First-principles data

| formula | space group | functional | remark | net magnetization [μ_B/atom] |
|---|---|---|---|---|
| Fe2Be13B | #166 | DFT-r2SCAN | the magnetic order is undecided | 0.11 |
| ordered In0.5Al1.5O3 | #2 | DFT-r2SCAN | - | 0.00 |